First-principles data

C4F6 in R-3m, at 3 GPa by DFT-LDA => mean atomic volume 10.6 A^3/atom
Pb5SnZnTe7 in R3m by GFN1-xTB (tight binding) => mean atomic volume 28.6 A^3/atom